Crystal	Space group	Method	Remark	Formation energy from the elements [eV per atom]	observed
hexagonal Ti3Mo2WSe12	P-62m	LDA	doubtful: it includes the strain energy of another functional's geometry	-0.83	-
hexagonal CaGa2GeTe	P63mc	PET-MAD-S 1.6 (machine-learned potential)	-	-0.54	-
Sn3Si3Ge10	Imm2	PET-OMat-S (machine-learned potential)	-	0.05	-
CsCrAsPTe7	P1	PBE	doubtful: the run may have ended in a false, metastable or unconverged electronic or spin state	-0.06	-
WTiN2	P-3m1	PBEsol	-	-1.12	-
monoclinic InGa2Al3P6	Cm	rSCAN	doubtful: it includes the strain energy of another functional's geometry	-0.60	-
trigonal CoPdNi	P3m1	MACE-MPA-0 (machine-learned potential)	-	0.08	-
orthorhombic Cu3Al	Pmmn	r2SCAN+D4	doubtful: it includes the strain energy of another functional's geometry	-0.20	Cu3Al (phase not stated): formation enthalpy -16.8 kcal/mol (298 K)